Computed values

* InGaZnO4 (amorphous, low density, 4.75 g/cm³), H atom (of a hydroxyl; nearest O at 0.994 and 3.28 Å; its O has Ga at 1.91 Å (which has 4 O), Zn at 1.93 Å (3 O); H at 1.54 Å) at two interstitial H from a split H2 (charge 0; as one H on metal and a hydroxyl; the metals nearest to either H are Zn at 1.6 Å, Ga at 2.5 Å, Zn at 2.5 Å, Ga at 3.2 Å and In at 3.7 Å): r²SCAN (remark: such values missed their lab check, which had only other elements; a learned potential made the glass) nuclear quadrupole coupling constant C_Q of ²H 0.219 MHz, EFG tensor asymmetry 0.07
* amorphous oxide of In and Zn in the atomic ratio 2:1, H atom (neighbours Zn at 1.97 Å (which has 5 O), In at 1.98 Å (5 O), Zn at 2.03 Å (4 O); nearest O at 2.47 and 2.54 Å) at interstitial H (charge -1; as H on metal; nearest metals Zn at 2.0 Å, In at 2.0 Å, Zn at 2.0 Å, Zn at 2.3 Å and Zn at 3.1 Å): LAK on r²SCAN geometries (remark: such values missed their lab check, which had only other elements; a learned potential made the glass; it may ionize in a larger cell; usually not the lowest form at this charge) nuclear quadrupole coupling constant C_Q of ²H -0.030 MHz, EFG tensor asymmetry 0.56
* amorphous In-Ga-Zn oxide (In:Ga:Zn = 1:4:1), H atom (of a hydroxyl; nearest O at 0.969 and 1.97 Å; its O has Ga at 1.94 Å (which has 5 O), Ga at 1.95 Å (5 O)) at interstitial H (charge +1; as a hydroxyl; nearest metals Ga at 2.5 Å, Ga at 2.6 Å, Ga at 2.6 Å, Ga at 3.1 Å and Ga at 3.2 Å): LAK on r²SCAN geometries (remark: such values missed their lab check, which had only other elements; a learned potential made the glass) nuclear quadrupole coupling constant C_Q of ²H 0.280 MHz, EFG tensor asymmetry 0.03
* amorphous In-Ga-Zn oxide (In:Ga:Zn = 1:3:2), H atom (neighbours In at 1.79 Å (which has 4 O), Zn at 2.11 Å (4 O); nearest O at 2.52 and 2.66 Å) at an O vacancy with one H 2.5 Å away (charge -1; as H on metal; the missing O was bonded to 2 In, 1 Ga and 1 Zn; the metals nearest to the vacant site are In at 1.8 Å, In at 1.9 Å, Ga at 2.3 Å, Zn at 2.5 Å and Zn at 3.7 Å): LAK on r²SCAN geometries (remark: such values missed their lab check, which had only other elements; a learned potential made the glass; metals trap two of the electrons, and in HSE06 such forms are almost never as stable as charge +1) nuclear quadrupole coupling constant C_Q of ²H 0.049 MHz, EFG tensor asymmetry 0.28
* amorphous oxide of In and Ga in the atomic ratio 2:1, H atom (neighbours In at 1.94 Å (which has 5 O), In at 1.97 Å (5 O); nearest O at 2.60 and 2.70 Å) at an O vacancy holding two H (charge +2; as one H on metal and a hydroxyl; the missing O was bonded to 4 In; nearest metals In at 2.1 Å, In at 2.2 Å, In at 2.5 Å, In at 2.6 Å and Ga at 3.6 Å): LAK on r²SCAN geometries (remark: such values missed their lab check, which had only other elements; a learned potential made the glass) nuclear quadrupole coupling constant C_Q of ²H -0.033 MHz, EFG tensor asymmetry 0.87